DFT results

CsNO$_{3}$ (Pnma) | r2SCAN+rVV10 | density ρ: 3.82 g/cm^3 | cohesive energy: 3.96 eV atom⁻¹ [measured: CsNO3 (P31): density 3685 kg/m³ (298 K)]
beta-NaFeO2-type CdGeN$_{2}$ | r2SCAN | density ρ: 6.72 g/cm^3 | energy relative to competing phases: -10 meV/atom | cohesive energy: 3.72 eV atom⁻¹
CaTh(PO4)2 (Pnma) | r2SCAN | density ρ: 4.89 g/cm^3 | energy relative to competing phases: 14 meV/atom | cohesive energy: 6.33 eV atom⁻¹ [measured: CaTh(PO4)2 (brabantite, monazite type, P21/c): density 5.28 g/cm³ (X-ray density, natural mineral heated to 900 C, X-ray diffraction)]
Sr$_{3}$Hg$_{9}$TeS$_{11}$ (P1) | r2SCAN+rVV10 | density ρ: 6.75 g/cm^3
Ba$_{3}$Sr$_{3}$Bi$_{2}$N$_{2}$ (P6$_{3}$/mmc) | r2SCAN+rVV10 | density ρ: 6.06 g/cm^3 | energy relative to competing phases: 11 meV/atom | cohesive energy: 3.81 eV atom⁻¹
Sc$_{3}$Ti$_{2}$Ge$_{3}$ (Pnma) | r2SCAN | density ρ: 4.94 g/cm^3 | energy relative to competing phases: 108 meV/atom | cohesive energy: 4.88 eV atom⁻¹ | Fermi-level density of states: 0.40 per eV per atom
MgCdBe$_{2}$Te$_{4}$ (I$\bar{4}$) | r2SCAN+rVV10 | density ρ: 5.00 g/cm^3 | cohesive energy: 3.21 eV atom⁻¹
Ca$_{2}$CrRe$_{2}$O$_{12}$ (C2/c) | r2SCAN | density ρ: 4.88 g/cm^3 | energy relative to competing phases: 34 meV/atom | cohesive energy: 5.60 eV atom⁻¹
LiCa$_{4}$GaAs$_{2}$Te$_{3}$ (P2/m) | r2SCAN+rVV10 | density ρ: 4.33 g/cm^3 | energy relative to competing phases: 12 meV/atom | cohesive energy: 3.92 eV atom⁻¹
GdCu$_{6}$AlSb$_{6}$F$_{42}$ (P$\bar{1}$) | r2SCAN | density ρ: 4.36 g/cm^3 | energy relative to competing phases: 80 meV/atom | cohesive energy: 3.92 eV atom⁻¹ | Fermi-level density of states: 0.37 per eV per atom
HfSnS$_{3}$ (Pnma) | r2SCAN+rVV10 | density ρ: 5.52 g/cm^3 | energy relative to competing phases: -12 meV/atom | cohesive energy: 5.18 eV atom⁻¹ [measured: density 5.578 g/cm³ (orthorhombic, calculated from X-ray cell)]
ScTiAl$_{4}$ (F$\bar{4}$3m) | r2SCAN | density ρ: 3.27 g/cm^3 | energy relative to competing phases: 53 meV/atom | cohesive energy: 4.29 eV atom⁻¹ | Fermi-level density of states: 0.42 per eV per atom